Simulation summary

Formula; Space group; Theory; Atomic volume [Å³ per atom]
ZnNi2Si2; I4/mmm; GGA-PBEsol; 13.2